Computed values

crystal & symmetry & case & method & result \\
\hline
tetragonal Cs2ZnCl2Br2 & I4/mmm & - & HSE06 hybrid DFT & elastic constant C33 25.67 GPa; elastic constant C44 3.12 GPa; Poisson's ratio (Hill average) 0.308; longitudinal speed of sound in a polycrystal 2.413 km/s; transverse speed of sound in a polycrystal 1.270 km/s; elastic Debye temperature 130.5 K \\
rhombohedral Zr2AlN & R3m & - & GGA-PBEsol & formation energy -1.2 eV per atom \\
monoclinic EuCu2Sn2 & C2/m & on the lattice of CaCu2Sn2 & HSE06 hybrid DFT & lowest optical phonon at the zone centre (negative if imaginary) 84.34 cm⁻¹ \\
orthorhombic CsKAgSb & Ama2 & - & HSE06 hybrid DFT & calculated band gap 1.7 eV \\